Calculated properties

| crystal | symmetry | theory | remark | ΔH_mix relative to PtCu3Al4 (Im-3m) and PtCo3Al4 (Im-3m) [meV per atom] |
|---|---|---|---|---|
| PtCo2CuAl4 | I4/mmm | r2SCAN | doubtful: the cell and its end members may not have kept one structure | -10.30 |